DFT results

| compound | system | method | remark | transition level above valence band of 4H-SiC (-1/-2) [eV] | transition level above valence band of 4H-SiC (-2/-3) [eV] |
|---|---|---|---|---|---|
| Si vacancy near the SiO2/4H-SiC(1-100) interface | on the 4H-SiC side, 5.6 Å from interface 2, site with 4 C nearest neighbors | HISS | one site in one model; the same calculation in HSE06 missed its lab check | 2.93 | 3.29 |